Calculated properties

With rev-vdW-DF2, we obtain for the reaction NH3* → NH2* + H* on Mo(110) precovered with 1.7 C6H6 per nm² (1.75 nm² cell) (remark: this method missed its lab check on clean surfaces' barriers) a transition-state energy relative to the adsorbed reactant of 0.65 eV and a reverse E_a relative to isolated adsorbed products of 1.67 eV.

With r²SCAN+rVV10//rev-vdW-DF2, we obtain for the surface dissociation step CH3CCHCCH* + * → CH2CCHCCH* + H* on Al/Co-terminated CoAl(110) (remark: the same calculation in rev-vdW-DF2 missed its lab check; the slab's lower magnetic state isn't used) a transition-state energy relative to the adsorbed reactant of 0.74 eV.

With optB88-vdW//rev-vdW-DF2, we obtain for *H2O → *OH + *H over Ir(211) (remark: the same calculation in rev-vdW-DF2 missed its lab check) a transition-state energy relative to the adsorbed reactant of 0.63 eV and a transition-state energy referenced to the vapour-phase reactant of -0.07 eV.

Calculations on CHCHCCO* → CHCHC* + CO* on Ru(10-15) with rev-vdW-DF2 (remark: this method missed its lab check) yield a transition-state energy relative to the adsorbed reactant of 0.60 eV.

With rev-vdW-DF2, we obtain for the reaction C2* → 2 C* on Si-terminated TiSi(210) (axes b < c < a) (remark: this method missed its lab check; the surface itself rearranges; only an estimate, as no saddle converged) a transition-state energy relative to the adsorbed reactant of 1.54 eV.

With RPBE//rev-vdW-DF2, we obtain for the reaction CH2* → CH* + H* on N/Ti-terminated TiN(100) a transition-state energy relative to the adsorbed reactant of 1.11 eV.

Calculations on CH3O* → CH3* + O* on the N-terminated ε-TaN(10-11) surface with optB88-vdW//rev-vdW-DF2 (remark: the same calculation in rev-vdW-DF2 missed its lab check) yield a transition-state energy relative to the adsorbed reactant of 1.24 eV.

With optB88-vdW//rev-vdW-DF2, we obtain for the MoSi2(10-11) surface reaction MoOBr2* → MoBr2* + O* (hexagonal crystal structure, Si-terminated slab) (remark: the same calculation in rev-vdW-DF2 missed its lab check) a transition-state energy relative to the adsorbed reactant of 1.23 eV.

Calculations on the reaction SiHCH3* → SiCH3* + H* on Si-terminated PtSi(011) (axes b < a < c) with optB88-vdW//rev-vdW-DF2 (remark: the same calculation in rev-vdW-DF2 missed its lab check) yield a transition-state energy relative to the adsorbed reactant of 0.44 eV.

With optB88-vdW//rev-vdW-DF2, we obtain for Al–F scission in adsorbed Al(CH3CH(CH2)CH3)2F yielding surface-bound Al(CH3CH(CH2)CH3)2 and F fragments on Al/Rh-terminated RhAl(110) (remark: the same calculation in rev-vdW-DF2 missed its lab check) a transition-state energy relative to the adsorbed reactant of 0.87 eV and a transition-state energy referenced to the vapour-phase reactant of -1.36 eV.

Calculations on CH2NH* → CH2* + NH* on Pt(111) with r²SCAN+rVV10//rev-vdW-DF2 (remark: the same calculation in rev-vdW-DF2 missed its lab check) yield a transition-state energy relative to the adsorbed reactant of 1.84 eV and a transition-state energy referenced to the vapour-phase reactant of -0.07 eV.

Calculations on the reaction Rh(hfac)(CO)2* → Rh(CF3C(O)CC(CF3)O)(CO)2* + H* on Rh(211) (hfac: hexafluoroacetylacetonate) with rev-vdW-DF2 (remark: this method missed its lab check) yield a transition-state energy relative to the adsorbed reactant of 1.26 eV and a transition-state energy referenced to the vapour-phase reactant of -2.63 eV.

With rev-vdW-DF2, we obtain for the surface reaction SiCl2F2* → SiCl2F* + F* on the Si-terminated IrSi(011) surface (axes b < a < c) (remark: this method missed its lab check; further bonds break past the saddle) a transition-state energy relative to the adsorbed reactant of 0.80 eV and a transition-state energy referenced to the vapour-phase reactant of 0.42 eV.

Calculations on the reaction BBB* → B2* + B* on Si-terminated tetragonal WSi2(112) with rev-vdW-DF2 (remark: this method missed its lab check; the surface itself rearranges; a lower path, on which other bonds change too, may exist; only an estimate, as no saddle converged) yield a transition-state energy relative to the adsorbed reactant of 1.12 eV.

Calculations on the reaction Sc(cyclo[CCHCHCHCH])* → Sc* + cyclo[CCHCHCHCH]* on Al/Sc-terminated Al3Sc(111) precovered with 10.3 N per nm² (1.16 nm² cell) with RPBE//rev-vdW-DF2 (remark: the surface itself rearranges; the layer rearranges into a higher form than its reference, and a lower one may exist; the barrier may be far too high, as the path may not begin at the reactant's lowest pose; the saddle has no imaginary mode on a rigid slab; may include a further rebuilding of the surface) yield a transition-state energy relative to the adsorbed reactant of 1.39 eV.

Calculations on the elementary step SiI2N(CH3)2* + * → N(CH3)2* + SiI2* on Si-terminated TiSi2(111) in the C54 phase with optB88-vdW//rev-vdW-DF2 (remark: the same calculation in rev-vdW-DF2 missed its lab check) yield a transition-state energy relative to the adsorbed reactant of 0.57 eV.

Calculations on COOH* → CO* + OH* on Si-terminated RhSi(011) (MnP-type, b < a < c) with RPBE//rev-vdW-DF2 (remark: the saddle is mainly another motion than the bond's breaking) yield a transition-state energy relative to the adsorbed reactant of 0.83 eV.

With r²SCAN+rVV10//rev-vdW-DF2, we obtain for AlH2(N(CH3)2)* → AlH(N(CH3)2)* + H* on W(110) (remark: the same calculation in rev-vdW-DF2 missed its lab check) a transition-state energy relative to the adsorbed reactant of 0.04 eV and a transition-state energy referenced to the vapour-phase reactant of -3.93 eV.

With optB88-vdW//rev-vdW-DF2, we obtain for the reaction dmbd* → CH3C(CH)C(CH2)CH3* + H* on Ru/Si-terminated CsCl-type RuSi(110) (dmbd: 2,3-dimethylbutadiene) (remark: the same calculation in rev-vdW-DF2 missed its lab check) a transition-state energy relative to the adsorbed reactant of 1.29 eV and a transition-state energy referenced to the vapour-phase reactant of -0.12 eV.

With r²SCAN+rVV10//rev-vdW-DF2, we obtain for *C2H5 → *CH3CH + *H over Co(0001) (remark: the same calculation in rev-vdW-DF2 missed its lab check) a transition-state energy relative to the adsorbed reactant of 0.72 eV.

With rev-vdW-DF2, we obtain for the reaction Ni(cyclo[CCHCHCHCH])(NO)* → Ni(NO)* + cyclo[CCHCHCHCH]* on Ni/Si-terminated NiSi(111) (remark: this method missed its lab check) a transition-state energy relative to the adsorbed reactant of 1.21 eV.

Calculations on the surface dissociation step CH3C(CH3)NCCH* + * → CH3C(CH2)NCCH* + H* on Co/Si-terminated CoSi(100) with r²SCAN+rVV10//rev-vdW-DF2 (remark: the same calculation in rev-vdW-DF2 missed its lab check; the slab's lower magnetic state isn't used) yield a transition-state energy relative to the adsorbed reactant of 0.25 eV and a transition-state energy referenced to the vapour-phase reactant of -2.59 eV.

Calculations on the reaction Cu(acac)2* → Cu(CH3C(O)CHC(CH2)O)(acac)* + H* on Al-terminated θ-CuAl2(001) precovered with 2.7 C2H5 per nm² (1.83 nm² cell, acac: acetylacetonate) with optB88-vdW//rev-vdW-DF2 (remark: the same calculation in rev-vdW-DF2 missed its lab check on clean surfaces' barriers; the surface itself rearranges; a bond is so stretched that an adsorbate may be little more than its pieces; it may split as it lands) yield a transition-state energy relative to the adsorbed reactant of 0.84 eV.

With RPBE//rev-vdW-DF2, we obtain for decomposition of adsorbed Ir(CH2CHCH2)3 to adsorbed Ir(CH2CHCH2)2 and adsorbed CH2CHCH2 on Al/Ir-terminated IrAl(110) (remark: only an estimate, as no saddle converged; the reactant is unbound in this method, so this means little) a transition-state energy relative to the adsorbed reactant of 0.86 eV.

With RPBE//rev-vdW-DF2, we obtain for the formation of iPr-amd* and SiCl2* from SiCl2N(C(CH3)(NCH(CH3)2))(CH(CH3)2)* on the CoSi2(111) surface terminated by Si atoms (iPr-amd: N,N'-diisopropylacetamidinate) a transition-state energy relative to the adsorbed reactant of 1.24 eV.

Calculations on *CCCHCHCHCO → *CCHCHCHCC + *O over Cu(111) with RPBE//rev-vdW-DF2 yield a transition-state energy relative to the adsorbed reactant of 1.91 eV.

Calculations on the reaction Mo((CH3)3CN)2* → Mo(CH3C(CH2)(CH3)N)((CH3)3CN)* + H* on Mo/N-terminated β-Mo2N(001) with r²SCAN+rVV10//rev-vdW-DF2 (remark: the same calculation in rev-vdW-DF2 missed its lab check; the program warned about an electronic state) yield a transition-state energy relative to the adsorbed reactant of 0.93 eV.